First-principles data

Within PBE0, a F substitutional on O next to a S substitutional on O in baddeleyite-type hafnium oxide (remark: F_O–S_O(+5) may not be converged; a level of F_O–S_O may be missing) is found to have an E_bind for (F_{O}–S_{O})••••• formed from F_{O}• + S_{O}•••• (energy cost of separating the pair) of -0.59 eV.